r2SCAN with a full core hole predicts that an O atom (neighbours Zn at 1.95 Å (which has 4 O), Ga at 1.96 Å (3 O), Zn at 1.98 Å (4 O), In at 2.21 Å (5 O); 3.21 Å from the defect) at an O vacancy (charge 0; the missing O was bonded to 1 Ga and 2 Zn; nearest metals Zn at 1.3 Å, Ga at 1.6 Å, Ga at 2.8 Å, Zn at 2.9 Å and Zn at 3.4 Å) in amorphous In-Ga-Zn oxide (In:Ga:Zn = 1:3:6) (1 eV broadening, energy scale calibrated to ZnO's measured peak) (remark: not checked against measurements; a learned potential made the glass) has a maximum cross-section σ_max of the 1st of 2 O K-edge absorption peaks of 1.03 Mb and an absolute height of the 2nd of 2 peaks in the oxygen K-edge absorption spectrum of 1.03 Mb.
r²SCAN gives a Ga atom (bonded to 4 O at 1.81 to 1.91 Å) in amorphous In-Ga-Zn oxide (In:Ga:Zn = 2:1:1) (defect-free, quenched sample 8) (remark: such values missed their lab check; a learned potential made the glass) a nuclear quadrupole coupling constant C_Q of ⁷¹Ga of -17.5 MHz and a ηQ of 0.84.
r²SCAN gives an additional iridium atom in the amorphous ZrSiO4 matrix (charge -1, mean over cells' lowest sites) (remark: this method missed its lab check; a learned potential made the glass) a nearest-neighbour distance from Ir of 2.00 Å.
ωB97M-V//r2SCAN+rVV10 predicts that the MoF6/monoclinic HfO2(001) adsorption system, bare surface (coverage 0.95 per nm², reacted: split into MoF4 (on Hf and O) and 2 × F (on Hf), 2 Mo-F bonds opened) (remark: not checked against measurements; the surface is metastable, as it has a lower form; other products may be lower) has a ΔE_ads, reactive, from the gas phase (exothermic < 0) of -5.86 eV.
PBEsol on rescaled r2SCAN geometries predicts that Cl trapped at a vacancy of Ta in TaSi2 [P6222] (Cl next to 5 Si and 1 Ta, including the vacancy's formation, Cl taken from HCl with release of H2, removed Ta referred to the pure element) (remark: not checked against measurements) has a dissolution energy neglecting zero-point vibrations of 6.24 eV and an E_sol incl. r2SCAN ZPE of 6.24 eV.
r2SCAN-D4/SMD//B3LYP-D4 predicts that the aqueous oxidation of the Ge-Ge bond of Ge(GeH3)2(OH)-GeH3 (a cluster model of germanium) by peracetic acid (3 further explicit waters, etchant at 1 mol/L, one-step oxidation) (remark: this method missed its lab check; another saddle is lower in this method; ωB97M-V's barriers for Ge and SiGe are far above those from measured etch rates) has a log₁₀(k_TST/s⁻¹) per bond (25 °C, [etchant] = 1 M) of -1.2.
r²SCAN predicts that Ir on Zn's site in wurtzite ZnO [P63mc] (remark: this charge state isn't settled) has a net atomic charge of Ir from Bader analysis, defect charge state +1 of 1.29 e.
harmonic transition-state theory on optB88-vdW//rev-vdW-DF2 gives the reaction NiCl2* → NiCl* + Cl* on Ni-terminated δ-Ni2Si(100) (axes b < a < c) precovered with 5.7 Cl per nm² (1.05 nm² cell) (remark: the same calculation in rev-vdW-DF2 missed its lab check on clean surfaces' barriers; an adsorbed state may be short-lived; it may split as it lands; the saddle has no imaginary mode on a rigid slab) a log10 kf(200 °C) in s⁻¹ of 5.3, a log10 kf(300 °C) in s⁻¹ of 6.6 and a log10 kf(400 °C) in s⁻¹ of 7.4.
HSE06-D3(BJ) on r2SCAN+rVV10 geometries gives one B atom on free-standing monolayer 1H-WS2 with one S vacancy in the upper face (remark: r2SCAN+rVV10 missed the one such barrier measured; bonds of the sheet break open; partly strain, at r2SCAN+rVV10's lattice constant) a transition-state energy for permeation relative to the free atom of -2.49 eV and a ΔETS (permeation, pristine-sheet adatom reference) of -0.34 eV.
optB86b-vdW on r2SCAN geometries gives substitutional antimony on the tantalum site in Ta2AlC [P63/mmc, hexagonal] (remark: not checked against measurements) a solution energy of Sb relative to bulk Sb and bulk Ta of 4.48 eV.
HSE06 on r2SCAN geometries predicts that BAs (F-43m) with 3.12% of the As atoms replaced by Se (1.1×10²¹ cm⁻³) (periodic array of neutral dopants, at the undoped r2SCAN lattice, no spin-orbit coupling) (remark: not checked against measurements) has a band velocity at the Fermi surface normalized to the undoped band's (corrected for the dopant array's band folding) of 0.96, an unfolded spectral weight at the Fermi level of 85 %, a Se contribution to the band at the Fermi level of 7.2 % and a fraction of the band on the replaced host atom prior to doping, at the Fermi surface of 1.7 %.
ωB97X-D3(BJ) predicts that RhCl(CO) + Cl2 → RhCl3(CO) (gas phase, oxidative addition) has a product-state d_Cl–Cl of the scissile bond after cleavage of 4.47 Å, a MBO of the cleaved Cl–Cl bond in the product of 0.11, a newly formed Rh–Cl bond distance in the product of 2.25 Å, a MBO(Rh–Cl) for the new bond in the product of 0.97 and a Hirshfeld (stockholder) charge of rhodium in the product of 0.51 e.
r²SCAN gives an O atom (bonded to 3 In and 1 Ga; 3.65 Å from the defect) at an O vacancy with one H 3.2 Å away (charge -1; as H on metal; the missing O was bonded to 1 In and 2 Ga; the metals nearest to the vacant site are In at 1.7 Å, Ga at 1.7 Å, Ga at 2.2 Å, Ga at 2.6 Å and Ga at 3.5 Å) in amorphous indium gallium oxide with an atomic In:Ga ratio of 1:1 (remark: such values missed their lab check; a learned potential made the glass; metals trap two of the electrons, and in HSE06 such forms are almost never as stable as charge +1; includes a lasting rearrangement of the glass) a ¹⁷O QCC (C_Q) of 2.77 MHz and a ηQ of 0.81.
LAK on r2SCAN geometries gives ZnO:P (P63mc, [P] = 1.2×10²¹ cm⁻³, 2.78% of Zn sites) (periodic array of neutral dopants, at the undoped r2SCAN lattice, site symmetry m, no spin-orbit coupling) (remark: not checked against measurements; another form is close in energy, and other methods may prefer it) a band velocity at the Fermi surface normalized to the undoped band's (corrected for the dopant array's band folding) of 0.92, an unfolded spectral weight at the Fermi level of 88 %, a P contribution to the band at the Fermi level of 2.3 % and a fraction of the band on the replaced host atom prior to doping, at the Fermi surface of 1.2 %.
HSE06 gives Al on Ga's site near the interface of amorphous HfO2 on amorphous InGa3Zn2O8 (0.6 Å into the amorphous InGa3Zn2O8 from interface 2, at a site bonded to 4 O) (remark: one site in one model; shallow levels aren't counted) a thermodynamically stable charge state for all Fermi levels in the gap of amorphous InGa3Zn2O8 of 0.00 e.
HSE06 on r2SCAN geometries predicts that an O atom (bonded to 2 Ga and 1 Zn; 2.69 Å from the defect) at an O vacancy holding one H (charge -1; as H on metal; the missing O was bonded to 1 In, 1 Ga and 1 Zn; nearest metals Ga at 1.6 Å, In at 1.9 Å, Zn at 1.9 Å, Ga at 3.2 Å and In at 3.5 Å) in InGaZnO4 (amorphous, quench rate = 3 K/ps) (remark: such values missed their lab check; a learned potential made the glass; metals trap two of the electrons, and in HSE06 such forms are almost never as stable as charge +1; includes a lasting rearrangement of the glass) has a ¹⁷O QCC (C_Q) of 6.00 MHz.
r2SCAN+rVV10 predicts that the reaction O-BF2* + H2O → O-BF(OH)* + HF (co-reactant's ligand exchange; following O-H* + BF3 → O-BF2* + HF; the grafted B is bonded to one O of the surface) on low-cristobalite SiO2(101) carrying 4.9 single (Q³) SiOH groups per 100 Å² (1.63 nm² cell) has a length of the newly formed B–O bond in the product of 1.36 Å and a length of the newly formed H–O bond in the product of 0.96 Å.
HSE06 predicts that the yttrium–vacancy complex (Y_Hf–Vac_O) in ordered Hf0.5Zr0.5O2 [Pc, monoclinic] (an ordered alloy, in its lowest form at each charge) (remark: not checked against measurements) has a formation energy relative to the unstrained crystal at -1.5% hydrostatic volume strain, charge +1, Fermi energy at the valence band edge of 106 meV, a formation energy relative to the unstrained crystal at +1.5% hydrostatic volume strain, charge +1, Fermi energy at the valence band edge of -111 meV, a change in defect formation energy at -2% biaxial strain in the (001) plane for charge state +1, with the Fermi level at the VBM of 88 meV, a change in defect formation energy at +2% biaxial strain in the (001) plane for charge state +1, with the Fermi level at the VBM of -133 meV, a change in defect formation energy at -1% strain under uniaxial stress along [100], charge state +1, Fermi level at the VBM of 28 meV and a change in defect formation energy at +1% strain under uniaxial stress along [100], charge state +1, Fermi level at the VBM of -35 meV.
LAK on r2SCAN geometries gives 3C-SiC (F-43m) with Ti on 6.25% of the C sites (3.0×10²¹ cm⁻³) (periodic array of neutral dopants, at the undoped r2SCAN lattice, site symmetry 3m, no spin-orbit coupling) (remark: not checked against measurements; the valence band edge is ill-defined) a calculated mean position of the lowest impurity band within the gap above E_VBM of 1.14 eV, a calculated lower band edge of the lowest impurity band inside the band gap above the valence-band top of 0.88 eV, a calculated top of the lowest impurity band in the gap above the valence band edge of 1.45 eV, an electron filling of the lowest impurity band in the bandgap of 100 %, a fraction on Ti of the lowest impurity band in the gap of 45 % and a Ti-neighbor share of the lowest in-gap impurity band of 23 %.
r²SCAN predicts that an O atom (bonded to 3 In; 2.98 Å from the defect) at an O vacancy with one H 3.7 Å away (charge -1; as H on metal; the missing O was bonded to 3 In; the metals nearest to the vacant site are In at 1.9 Å, In at 2.0 Å, In at 2.4 Å, In at 2.7 Å and Zn at 4.0 Å) in amorphous indium zinc oxide with an atomic In:Zn ratio of 5:1 (remark: not checked against measurements; a learned potential made the glass; the structure isn't a minimum in HSE06; it may ionize in a larger cell; metals trap two of the electrons, and in HSE06 such forms are almost never as stable as charge +1; without the cell's charged background, about 0.2 eV higher per unit of positive charge; with the core hole its sign may differ) has an initial-state oxygen 1s core-electron binding energy minus its mean value in the film without defects of -0.34 eV and an O 1s BE shift (initial state only, same atom, defective minus pristine) of 0.10 eV.
LAK on r2SCAN geometries gives an O atom (bonded to 1 In, 2 Ga and 1 Zn; 3.22 Å from the defect) at interstitial H (charge +1; as a hydroxyl; nearest metals Zn at 2.4 Å, In at 2.6 Å, In at 2.7 Å, Zn at 2.9 Å and Zn at 3.0 Å) in amorphous In-Ga-Zn oxide (In:Ga:Zn = 1:1:2) (remark: such values missed their lab check; a learned potential made the glass) a ¹⁷O QCC (C_Q) of 2.69 MHz.
optB86b-vdW on r2SCAN geometries gives Be in solid solution in RuSi [Pm-3m, cubic] (rich limits set by the pure elements or spontaneous vacancies, ignoring other compounds) (remark: the same calculation in r2SCAN missed its lab check; this route is in doubt) an equilibrium activation energy for diffusion by the Ru vacancy mechanism, relative to its most stable site (Ru-rich limit) of 7.40 eV and a Si-rich equilibrium activation enthalpy of diffusion via V_Ru, with its most stable site as the zero of energy of 5.60 eV.
RPBE//rev-vdW-DF2 gives Al(dmap) adsorbed on Al/Cu-terminated θ-CuAl2(101) (dmap: 1-dimethylamino-2-propoxide) (remark: the same calculation in rev-vdW-DF2 missed its lab check) a formation energy with Al(s), CH4(g), H2O(g), NH3(g) and H2(g) as reference species of 4.32 eV.
RPBE//rev-vdW-DF2 gives N(CH3)2 adsorbed on Al-terminated γ-TiAl(110) precovered with 8.8 C per nm² (1.37 nm² cell) (remark: the same calculation in rev-vdW-DF2 missed its lab check on clean surfaces; the surface itself rearranges; the layer rearranges into a lower form than its reference; an adsorbed state may be short-lived; may include a further rebuilding of the surface; the layer is metastable) a formation energy w.r.t. CH4(g) + NH3(g) + H2(g) of 1.08 eV and a change in adsorbate binding energy from the clean surface (positive = weakened, negative = strengthened) of -0.89 eV.
transition-state theory on PBEsol with r2SCAN+rVV10's prefactor predicts that a Pb adatom on Ir(111) (remark: the same calculation in r2SCAN+rVV10 missed its lab check on barriers; only a scale, as the barrier is under 3 kT) has a k_hop per path along the easiest direction (T = 100 °C) of 6e+10 s⁻¹, a k_hop per path along the easiest direction (T = 250 °C) of 1.3e+11 s⁻¹ and a k_hop per path along the easiest direction (T = 400 °C) of 2e+11 s⁻¹.
HSE06 gives Ge on Ga's site next to Mn on Ga's site in wurtzite GaN [P63mc] (charge +1, spin 2, about C1 symmetry, nucleus: Ga with 4 N at 1.93 to 1.97 Å, 3.18 Å from the atom with the most spin) (remark: the isotropic part lacks core polarization) a smallest-magnitude principal value of the ⁶⁹Ga hyperfine tensor of 16.4 MHz, a ⁶⁹Ga principal hyperfine coupling constant (second largest in magnitude) of 16.8 MHz and a largest-magnitude principal value of the ⁶⁹Ga hyperfine tensor of 20.2 MHz.
ωB97M-V//ωB97X-D3(BJ) gives the gas-phase ion-pair formation e⁻ + InH2(NMe2) → InH2⁻ + NMe2⁺ (rearranged) + e⁻ (remark: not checked against measurements) a 0 K thermochemical limit for the reaction of 7.09 eV.
r2SCAN+rVV10 predicts that one Ga atom on free-standing monolayer 1H-WSe2 with two neighbouring Se vacancies in the upper face (at the transition state for passing through) has a deformation energy, E_def, of the 2D sheet of 3.86 eV.
HISS gives a C vacancy with added 2 H near the interface of SiO2 on the polar faces of 4H-SiC (3.8 Å into the 4H-SiC from interface 1, the Si face, (0001), of 4H-SiC against SiO2) (remark: one site in one model; shallow levels aren't counted) a favoured charge state with the Fermi energy at the 4H-SiC VBM of 2 e and a most stable charge state when EF lies at the CBM of 4H-SiC of -2 e.
HSE06 predicts that tetragonal (P42/nmc) ZrO2 with Ca on 6.25% of the cation sites and Ta on 12.5% of the cation sites (stress-free, one quasi-random Zr26Ta4Ca2O64 cell) (remark: not checked against measurements; the tetragonal cell is distorted, and is tetragonal only on average) has a calculated band gap Eg (counting any defect levels) of 5.42 eV.
HSE06 on r2SCAN+rVV10 geometries predicts that wurtzite CaO with 2 Be for Ca in 16 formula units (one quasi-random cell, stress-free) (remark: not checked against measurements; the wurtzite cell's phonons weren't tested) has a ΔE relative to the rocksalt (B1) structure of 112.3 meV per formula unit.
harmonic transition-state theory on optB88-vdW//rev-vdW-DF2 predicts that dissociation of adsorbed Si3H8 into adsorbed SiH3SiH2 and SiH3 on Co/Si-terminated CoSi(100) with 0.6 1,4-diisopropyl-1,4-diazabutadiene (iPr-dad) per nm² already adsorbed (1.56 nm² cell, iPr-dad: 1,4-diisopropyl-1,4-diazabutadiene) (remark: the same calculation in rev-vdW-DF2 missed its lab check on clean surfaces' barriers) has a log10 of the reverse reaction rate per site in s⁻¹ at unit coverages and 300 °C of 5.7 and a common logarithm of the reaction probability per surface collision from the gas phase at 300 °C, layer blocking not included of 0.0.